Simulation summary

Task: estimate the HSE06 result for the (100) surface plane of LaCu2P2 (P4/nmm, No. 129) (4.2 Å film) (remark: doubtful: it includes the strain energy of another functional's geometry).
Answer: surface energy γ 0.87 J/m^2